compound, case, functional, remark, "ε(+1/0) − E_VBM, 4H-SiC [eV]", "ε(0/-1) − E_VBM, 4H-SiC [eV]"
interstitial H near the interface of SiO2 with the ±c faces of 4H-SiC, "3.1 Å into a-SiO2 from interface 2 (C-face 4H-SiC(000-1)/SiO2), coordinated by 1 O in charge state +1, by 1 O in charge state -1", HISS, "one site in one model; its rebonding leaves an atom further out short of a bond; the H stays a proton, with its electrons on the stack's own atoms; the same calculation in HSE06 missed its lab check", 0.27, 2.36